At the rev-vdW-DF2 level, CHC(ads) on CN-precovered Ru(0001) with a CN areal density of 3.9 × 10^14 cm⁻² (1.02 nm² cell) shows a shortest C–Ru bond length between adsorbate and surface of 1.98 Å, a C–C bond length in the adsorbate of 1.40 Å and a C–H bond distance in the adsorbate of 1.09 Å.

According to r²SCAN+rVV10//rev-vdW-DF2, CH₃C(O)CHC(O)CHO* dissociation to CH₃C(O)CHC(O)CO* + H* at the (111) surface of copper (remark: the same calculation in rev-vdW-DF2 missed its lab check) has a forward activation barrier from the adsorbed reactant of 1.02 eV.

According to HSE06-D3(BJ)//r²SCAN+rVV10, the reaction O-H* + Hf(MeCp)2Me(OMe) → O-Hf(MeCp)2Me* + MeOH (Hf(MeCp)2Me(OMe) = methoxo(methyl)bis(methylcyclopentadienyl)hafnium) at a full inhibitor layer of bis(dimethylamino)dimethylsilane (bound by SiMe2(NMe2)2 + H* → SiC4H12N* + C2H7N; 2.1 per nm²), less one molecule per cell, on amorphous SiO₂ film surface with an areal OH density of 4.1/nm² (1.45 nm² cell) (remark: not checked against measurements; one patch of a glass that a learned potential made; the reference layer relaxed to a lower form; the slab has a lower form) has an apparent barrier (transition state vs. separated reactants) of -0.26 eV, a transition-state energy relative to the adsorbed state of 0.77 eV, an inhibitor-induced shift in transition-state energy (inhibited minus uninhibited surface, each at its best site) of 0.68 eV, an energy of the adsorbed products relative to the separated reactants of -0.50 eV and a reaction energy between isolated reactants and isolated products of -0.55 eV.

According to DFT-r2SCAN, an O atom (bonded to 2 In, 1 Ga and 1 Zn; 3.56 Å from the defect) at an O vacancy holding one H (charge -1; as H on metal; the missing O was bonded to 2 In, 1 Ga and 1 Zn; nearest metals In at 1.5 Å, In at 1.8 Å, In at 2.6 Å, In at 2.8 Å and Ga at 3.4 Å) in amorphous In-Ga-Zn oxide (In:Ga:Zn = 2:3:1) (remark: not checked against measurements; a learned potential made the glass; metals trap two of the electrons, and in HSE06 such forms are almost never as stable as charge +1; without the cell's charged background, about 0.2 eV higher per unit of positive charge; with the core hole its sign may differ) has an initial-state O 1s core-level shift (CLS) from the mean O binding energy in the defect-free film of 0.45 eV and an O 1s BE shift (initial state only, same atom, defective minus pristine) of 0.11 eV.

At the PBEsol on r²SCAN+rVV10 geometries level, a free-standing (101) film of 6 cation layers cut from tetragonal (P42/nmc) ZrO2 (indexed on a 3.6 × 3.6 × 5.2 Å cell, bare, doped with 2 Gd for Zr and 1 O vacancy per 45 Å² cell, dopants in the second cation layer) (remark: not checked against measurements) shows an E_sol vs. Gd₂O₃ (bixbyite, consumed) and ZrO₂ (monoclinic, released) of -0.630 eV per Gd and a Δ(E_vac,near − E_vac,far) on doping (faces near to and far from the dopants) of -0.99 eV.

According to PBE0-D3(BJ)//ωB97X-D3(BJ), the gas-phase dissociative ionization e⁻ + YCl2I → YCl2⁺ + I + 2 e⁻ (remark: not checked against measurements) has an E_th (thermochemical, 0 K) of 10.41 eV.

At the ωB97M-V/SMD//B3LYP-D4 level, the aqueous cleavage of the Si-O bond of Si(OH)2-O in the ring Si(OH)2O(SiH2O)4 (a cluster model of SiO2) by HF (3 further explicit waters, etchant at 1 mol/L, associative path) (remark: this method missed its lab check) shows a gas-phase ΔE_el part of the activation Gibbs energy at 25 °C of 12.5 kJ mol⁻¹, an implicit solvation term in ΔG‡ (25 °C) of -30.3 kJ mol⁻¹, a zero-point vibrational energy (ZPVE) contribution to the Gibbs energy of activation at 25 °C of 8.1 kJ mol⁻¹, a thermal enthalpy term ΔH‡_therm of the Gibbs energy of activation at 25 °C of -0.8 kJ mol⁻¹ and a contribution of the entropy of activation to ΔG‡ at 25 °C (−TΔS‡) of 56.4 kJ mol⁻¹.

According to DFT-PBEsol, H interstitial in a metal–insulator–metal stack of amorphous Al₂O₃ with Ru(0001) electrodes (3.1 Å inside the electrode from interface 1, 10.5×10¹³ per cm²) (remark: one site in one model) has a net Bader charge of the H atom of -0.19 e.

At the r²SCAN with semicore states level, an In atom (bonded to 5 O at 2.05 to 2.29 Å) in low-density a-InGaZnO₄ (ρ = 5.53 g/cm³) (defect-free, quenched sample 5) (remark: such values missed their lab check, which had only other elements; a learned potential made the glass) shows a nuclear quadrupole interaction constant C_Q(¹¹⁵In) of -275 MHz.

According to ωB97X-D3(BJ), an intermediate in the gas-phase formation of MoO₂ClI and Al(CH₃)₂I from MoO₂I₂ and Al(CH₃)₂Cl via ligand exchange (singlet, with both the old and the new bonds) has a molybdenum–iodine distance for the bond that the reaction cleaves of 2.75 Å, a Mo-I Mayer bond order (bond broken by the reaction) of 0.80, an aluminum–chlorine distance for the bond that the reaction cleaves of 2.27 Å, an Al-Cl Mayer bond order (bond broken by the reaction) of 0.64, a molybdenum–chlorine distance for the bond that the reaction forms of 2.57 Å and a Mo-Cl Mayer bond order (bond formed by the reaction) of 0.54.

Experiment gives VCl2 (CdI2 type, P-3m1) a formation enthalpy of -110 kcal/mol (298 K). According to r²SCAN+rVV10//rev-vdW-DF2, VCl₂ (C2/m) (remark: not checked against measurements; open d shells are described poorly without a U) has a formation enthalpy of -1.8 eV per atom.

According to DD-PBE0, interstitial H in amorphous In-Ga-Zn oxide (In:Ga:Zn = 1:2:1) (171-atom sample no. 1, Fermi level at the conduction band minimum, against ½H2) (remark: a learned potential made the glass; the activation energy is too high, to judge by measurements) has a sum of the lowest formation energy and the long-range migration barrier, charge +1 of 0.94 eV.

At the DFT (LDA) level, an SnS-type monolayer of SnTe (at -2% strain along the armchair axis with the other axis held, relaxed from a polar start) (remark: not checked against measurements; it has no polar well) shows a VBM energy with the top-side vacuum level set to zero of -3.884 eV and an energy of the conduction band bottom with the top-side vacuum level set to zero of -3.609 eV.

According to r²SCAN+rVV10, layered hexagonal (held flat) AlN with Y on 50% of the cation sites (stress-free, one quasi-random Al24Y24N48 cell) has an average volume per cation of 26.93 Å³ and a c/a of 1.290.

At the scalar-relativistic r²SCAN level, a single gas-phase pair of neutral Sb and Xe atoms (lowest electronic state found, relative to the separate atoms) (remark: not checked against measurements) shows an interaction potential at an internuclear distance of 3.75 Å of 0.058 eV and an interaction potential at an internuclear distance of 4 Å of 0.016 eV.

At the CCSD(T)//ωB97X-D3(BJ) level, the gas-phase dissociative electron attachment e⁻ + InH2Ph → InH2 + Ph⁻ (remark: not checked against measurements) shows an E_th (thermochemical, 0 K) of 2.14 eV.

At the r²SCAN-D4//PBE0-D3(BJ) level, the gas-phase reaction Zr(NHMe)(NMe2)3 → ZrH(NMe2)3 + HN=CH2 (remark: not checked against measurements; the saddle lies below the separated products) shows a one-step enthalpic barrier at 298 K of 175.3 kJ mol⁻¹.

According to ωB97M-V with measured sublimation enthalpies and rev-vdW-DF2's formation energy of the solid, the net ALD reaction Nb(CH₃O)₅(g) + 2/3 Si₃H₈(g) → NbSi₂(s) + 61/6 H₂(g) + 5 CO(g) (remark: this method missed its lab check) has a Δ_rH(298 K) of 5.49 eV.

According to DFT-r2SCAN, a Si monovacancy near the SiO₂/Si(001) interface (model 3) (4.8 Å into the Si from interface 2, at a site bonded to 4 Si) (remark: one site in one model; shallow levels aren't counted; a nearby site is lower; a lower state of another sort isn't counted; the defect moves or rebonds away from this site) has an energetically favored charge state with E_F at the VBM of silicon of 0.00 e and a most stable charge state for a Fermi level at the Si conduction-band edge of -1 e.

According to optB86b-vdW on r²SCAN geometries, W migration by the vacancy mechanism in TiB2 (P6/mmm) (on Ti's site, paired with a vacancy of Ti) (remark: the same calculation in r2SCAN missed its lab check; may not be converged with the cell's size) has an activation energy of diffusion at a fixed vacancy concentration of 7.04 eV.

According to DFT-r2SCAN, the recoil ejection of Re from the surface of clean Re(0001) (kick along the outward normal to the Re atom, which has 9 Re-Re bonds to the surface and is outermost, 0.79 nm² cell at 0 K) has a mean length of its Re-Re bonds to the surface (before the kick) of 2.71 Å, a QTAIM charge of the kicked Re atom prior to the kick of -0.06 e and an average net atomic charge (Bader) per Re atom bonded to it before the recoil is applied of -0.02 e.

At the DFT-r2SCAN level, an O vacancy in a sandwich of amorphous Al₂O₃ between TiN(001) electrodes (3.8 Å from the electrode's outer plane at interface 1, in the amorphous Al2O3, at a site bonded to 3 Al, 8.6×10¹³ per cm²) (remark: one site in one model; unstable Bader basins) shows a ΔN_Bader of the electrode due to the defect (positive for electrons gained) of 0.04.

At the B2GP-PLYP-D3(BJ)//ωB97X-D3(BJ) level, dissociative electron ionisation of an isolated RuF₂(CO)₄ molecule into RuF(CO)₄⁺, atomic fluorine and 2 outgoing electrons (remark: not checked against measurements) shows an E_th (thermochemical, 0 K) of 11.47 eV.

At the DFT-r2SCAN level, the Frank partial of interstitial type in BAs (F-43m) (Burgers vector 1/3⟨111⟩, line along ⟨110⟩, fault plane (111), core structure: 5/7 ring, with every atom fourfold, dipole array with cores 17 Å apart) (remark: not checked against measurements; the cell has little or no gap, so it may not be converged) shows an average dislocation core energy of the As-core and B-core dislocations, core cutoff radius b of 1.524 eV/Å and an average line energy of the As- and B-terminated dislocation cores, sum of core, elastic strain and fault terms of 1.951 eV/Å.